We ran PET-OMat-S (machine-learned potential) on ordered TiSi$_{0.75}$Ge$_{0.25}$ (space group P2/m) and found that its bulk elastic modulus is 122 GPa.
When SnGeTe2 (space group Cm) (+2.25% biaxial strain in the (001) plane) is calculated with PBEsol, the volume per atom is 29 Å3/atom.
When YScAlN$_3$ (space group P3m1) is calculated with optB88-vdW, the harmonic mean of the directional hole effective masses is 0.436 m0.
We ran PBE on AlGaAsP (space group Pmm2) (biaxial ε$_∥$ = +1.2%, (010) plane) and found that its volume per atom is 23 Å3/atom.
When Mg$_2$AgZn (space group Fm$\bar{3}$m) (at 8 gigapascals) is calculated with PET-OMAD-S (machine-learned potential) (remark: without LO-TO splitting), the highest-frequency Γ mode without LO–TO splitting is 291 cm-1.
We ran PBEsol on AuZnGa (space group F-43m) and found that its DOS within ~0.2 eV of E$_F$ is 0.333 states/eV per atom, its Fermi-surface average of v$_F$ is 12.11 10⁵ m/s, its isotropic shear modulus μ (Hill approximation) is 10.48 GPa, its polycrystalline Young's modulus (Hill) is 30.36 GPa, its single-crystal elastic constant C11 is 104.5 GPa and its single-crystal elastic constant C12 is 93.09 GPa.
When Bi$_2$O$_3$ (space group Fd$\bar{3}$m) is calculated with r2SCAN+D4, the formation energy from the elements is -1.3 eV atom⁻¹. As measured, Bi2O3 (P21/c) has a formation enthalpy of -138 kcal/mol (298 K).
We ran PBE on Na$_2$IrO$_3$ (space group C2/m) and found that its volume per atom is 12 Å3/atom.